DFT results

Compound  Symmetry  System  Theory  Remark  Result
CsRbCa2Bi2  P4mm  temperature: 600 K  r²SCAN+rVV10  -  lattice thermal conductivity 0.65 W/(m K); isotopically pure lattice thermal conductivity 0.66 W/(m K); lattice thermal conductivity in 100 nm grains 0.56 W/(m K); lattice thermal diffusivity 0.68 mm²/s; isochoric heat capacity 0.95 MJ/(m³ K); heat capacity weighted anharmonic linewidth percent of frequency 4.7
Cu2MgSiS4  Pmn21  temperature: 300 K  DFT-r2SCAN  -  lattice thermal conductivity (a) 5.3 W/(m K); lattice thermal conductivity (b) 4.1 W/(m K); lattice thermal conductivity (c) 4.8 W/(m K)
KLuO2  R-3m  temperature: 600 K  DFT-r2SCAN  -  lattice thermal conductivity 4.5 W/(m K); isotopically pure lattice thermal conductivity 4.6 W/(m K); lattice thermal conductivity in 100 nm grains 3.7 W/(m K); lattice thermal diffusivity 1.7 mm²/s; isochoric heat capacity 2.61 MJ/(m³ K); heat capacity weighted anharmonic linewidth percent of frequency 4.5
Ba2AuSe  Pmmn  temperature: 300 K  r²SCAN+rVV10  metallic, and in good metals electrons carry most of the heat; the lattice part leaves out scattering by electrons, so may be too high  lattice thermal conductivity (a) 2.2 W/(m K); lattice thermal conductivity (b) 3.3 W/(m K); lattice thermal conductivity (c) 2.0 W/(m K)